r2SCAN with spin–orbit coupling gives Cs2CaThTe4 (P2/m) a r2SCAN gap with the coupling of 1.47 eV.
r2SCAN+rVV10 shifted to the HSE06 gap predicts that KBa2AsO (P4/mmm) has a refractive index at 589 nm (across c) of 2.88 and a refractive index at 589 nm (along c) of 2.89.
r2SCAN meta-GGA predicts that Au<sub>2</sub>AgLa<sub>3</sub> (P4/mmm, no. 123) has a wavelength (dip in reflectance) of 670 nm and a reflectance (dip in reflectance) of 54 %.
r2SCAN+rVV10 gives CaFr<sub>2</sub>Cl<sub>4</sub> (I4/mmm, no. 139) an electron mass (in the ab plane) of 0.38 m_e and an electron mass (along c) of 0.43 m_e.